Simulation summary

| Compound | Symmetry | Theory | Result |
|---|---|---|---|
| YScAl2 | P4/mmm | r2SCAN | absorptive part of the interband relative permittivity at 3 eV 16; absorptive part of the interband relative permittivity at 5 eV 5.0 |
| PdRhO3 | Cmmm | r2SCAN | absorptive part of the interband relative permittivity at 0.5 eV 29; absorptive part of the interband relative permittivity at 0.75 eV 16; absorptive part of the interband relative permittivity at 1 eV 7.6; absorptive part of the interband relative permittivity at 1.25 eV 6.5; absorptive part of the interband relative permittivity at 1.5 eV 5.4; absorptive part of the interband relative permittivity at 2 eV 8.4 |
| Mg₃Pd₁₂Pt | P4/mmm, tetragonal | r2SCAN | absorptive part of the interband relative permittivity at 3 eV 11; absorptive part of the interband relative permittivity at 5 eV 4.9 |
| Sr₂PdBi₂ | C2/m, monoclinic | r²SCAN+rVV10 | absorptive part of the interband relative permittivity at 0.5 eV 32; absorptive part of the interband relative permittivity at 0.75 eV 19; absorptive part of the interband relative permittivity at 1 eV 13; absorptive part of the interband relative permittivity at 1.25 eV 13; absorptive part of the interband relative permittivity at 1.5 eV 11; absorptive part of the interband relative permittivity at 2 eV 9.7 |
| Ca₂Pd₅Zn₄ | Fmmm, orthorhombic | r2SCAN | absorptive part of the interband relative permittivity at 0.5 eV 61; absorptive part of the interband relative permittivity at 0.75 eV 36; absorptive part of the interband relative permittivity at 1 eV 32; absorptive part of the interband relative permittivity at 1.25 eV 28; absorptive part of the interband relative permittivity at 1.5 eV 19; absorptive part of the interband relative permittivity at 2 eV 15 |
| LaHfNi4Al2 | P-6m2 | r2SCAN | absorptive part of the interband relative permittivity at 3 eV 11; absorptive part of the interband relative permittivity at 5 eV 8.0 |
| Ca2Au12Zn5 | R-3m | r2SCAN | absorptive part of the interband relative permittivity at 3 eV 5.2; absorptive part of the interband relative permittivity at 5 eV 5.3 |
| YRhPtZn | F4̄3m, cubic | r2SCAN | absorptive part of the interband relative permittivity at 0.5 eV 62; absorptive part of the interband relative permittivity at 0.75 eV 39; absorptive part of the interband relative permittivity at 1 eV 42; absorptive part of the interband relative permittivity at 1.25 eV 30; absorptive part of the interband relative permittivity at 1.5 eV 15; absorptive part of the interband relative permittivity at 2 eV 15 |
| RbBi₂F₈ | C2/m, monoclinic | r2SCAN | absorptive part of the interband relative permittivity at 0.5 eV 5.6; absorptive part of the interband relative permittivity at 0.75 eV 0.64; absorptive part of the interband relative permittivity at 1 eV 0.11; absorptive part of the interband relative permittivity at 1.25 eV 0.01; absorptive part of the interband relative permittivity at 1.5 eV 0.00; absorptive part of the interband relative permittivity at 2 eV 0.35 |
| CaYPtAu | Amm2, orthorhombic | r2SCAN | absorptive part of the interband relative permittivity at 3 eV 9.8; absorptive part of the interband relative permittivity at 5 eV 5.9 |
| Ca₂TaPt₄Ga₃ | P4̄m2, tetragonal | r2SCAN | absorptive part of the interband relative permittivity at 0.5 eV 56; absorptive part of the interband relative permittivity at 0.75 eV 48; absorptive part of the interband relative permittivity at 1 eV 36; absorptive part of the interband relative permittivity at 1.25 eV 22; absorptive part of the interband relative permittivity at 1.5 eV 25; absorptive part of the interband relative permittivity at 2 eV 24 |
| SrIn₂Sn₂ | I4/mmm, tetragonal | r2SCAN | absorptive part of the interband relative permittivity at 3 eV 17; absorptive part of the interband relative permittivity at 5 eV 3.7 |
| La₆As₅S | C2/m, monoclinic | r²SCAN+rVV10 | absorptive part of the interband relative permittivity at 3 eV 7.5; absorptive part of the interband relative permittivity at 5 eV 7.7 |
| NbNi6Ga | P4/mmm | r2SCAN | absorptive part of the interband relative permittivity at 0.5 eV 9.3; absorptive part of the interband relative permittivity at 0.75 eV 47; absorptive part of the interband relative permittivity at 1 eV 74; absorptive part of the interband relative permittivity at 1.25 eV 60; absorptive part of the interband relative permittivity at 1.5 eV 52; absorptive part of the interband relative permittivity at 2 eV 32 |
| ScPd₁₄Cu | P4/mmm, tetragonal | r2SCAN | absorptive part of the interband relative permittivity at 3 eV 13; absorptive part of the interband relative permittivity at 5 eV 6.3 |
| Pd3Te8 | R-3 | r²SCAN+rVV10 | absorptive part of the interband relative permittivity at 3 eV 13; absorptive part of the interband relative permittivity at 5 eV 4.2 |
| Lu2CH2 | P-3m1 | r2SCAN | absorptive part of the interband relative permittivity at 3 eV 5.8; absorptive part of the interband relative permittivity at 5 eV 5.7 |
| Ca2PdSi2 | C2/m | r2SCAN | absorptive part of the interband relative permittivity at 3 eV 11; absorptive part of the interband relative permittivity at 5 eV 6.2 |
| ordered Zr₂In₀.₅Al₀.₅ | C2/m, monoclinic | r2SCAN | absorptive part of the interband relative permittivity at 3 eV 18; absorptive part of the interband relative permittivity at 5 eV 7.8 |
| ordered CuSb₀.₅As₀.₅ | Amm2, orthorhombic | r2SCAN | absorptive part of the interband relative permittivity at 3 eV 6.1; absorptive part of the interband relative permittivity at 5 eV 11 |
| Hf₃Cu₄Si₄ | Immm, orthorhombic | r2SCAN | absorptive part of the interband relative permittivity at 3 eV 14; absorptive part of the interband relative permittivity at 5 eV 11 |
| LaZn₂Al₆ | P4/mmm, tetragonal | r2SCAN | absorptive part of the interband relative permittivity at 0.5 eV 119; absorptive part of the interband relative permittivity at 0.75 eV 70; absorptive part of the interband relative permittivity at 1 eV 58; absorptive part of the interband relative permittivity at 1.25 eV 48; absorptive part of the interband relative permittivity at 1.5 eV 46; absorptive part of the interband relative permittivity at 2 eV 42 |
| CaPd2Ag3 | P6/mmm | r2SCAN | absorptive part of the interband relative permittivity at 3 eV 9.4; absorptive part of the interband relative permittivity at 5 eV 3.7 |
| Cu₄GaGe | Cmcm, orthorhombic | r2SCAN | absorptive part of the interband relative permittivity at 3 eV 8.8; absorptive part of the interband relative permittivity at 5 eV 8.3 |
| Mg₄Ag₂Au | R3̄m, rhombohedral | r2SCAN | absorptive part of the interband relative permittivity at 3 eV 5.5; absorptive part of the interband relative permittivity at 5 eV 2.5 |
| Ba2CuZn7 | P-4m2 | r2SCAN | absorptive part of the interband relative permittivity at 3 eV 6.7; absorptive part of the interband relative permittivity at 5 eV 4.1 |
| Cu6AuSn | P-6m2 | r2SCAN | absorptive part of the interband relative permittivity at 3 eV 9.1; absorptive part of the interband relative permittivity at 5 eV 5.8 |
| Nb₂MoMn | Fm3̄m, cubic | r2SCAN | absorptive part of the interband relative permittivity at 0.5 eV 65; absorptive part of the interband relative permittivity at 0.75 eV 54; absorptive part of the interband relative permittivity at 1 eV 42; absorptive part of the interband relative permittivity at 1.25 eV 38; absorptive part of the interband relative permittivity at 1.5 eV 32; absorptive part of the interband relative permittivity at 2 eV 29 |
| Ag2VSe4 | P-42m | r²SCAN+rVV10 | absorptive part of the interband relative permittivity at 3 eV 5.3; absorptive part of the interband relative permittivity at 5 eV 5.6 |
| TaW | P4/nmm, tetragonal | r2SCAN | absorptive part of the interband relative permittivity at 0.5 eV 14; absorptive part of the interband relative permittivity at 0.75 eV 17; absorptive part of the interband relative permittivity at 1 eV 26; absorptive part of the interband relative permittivity at 1.25 eV 24; absorptive part of the interband relative permittivity at 1.5 eV 21; absorptive part of the interband relative permittivity at 2 eV 21 |
| La₂IrPdAs₂O₂ | P4̄m2, tetragonal | r2SCAN | absorptive part of the interband relative permittivity at 0.5 eV 16; absorptive part of the interband relative permittivity at 0.75 eV 15; absorptive part of the interband relative permittivity at 1 eV 9.0; absorptive part of the interband relative permittivity at 1.25 eV 1.9; absorptive part of the interband relative permittivity at 1.5 eV 0.60; absorptive part of the interband relative permittivity at 2 eV 1.4 |
| RhGa2Sn | Cmcm | r2SCAN | absorptive part of the interband relative permittivity at 0.5 eV 29; absorptive part of the interband relative permittivity at 0.75 eV 42; absorptive part of the interband relative permittivity at 1 eV 45; absorptive part of the interband relative permittivity at 1.25 eV 37; absorptive part of the interband relative permittivity at 1.5 eV 35; absorptive part of the interband relative permittivity at 2 eV 27 |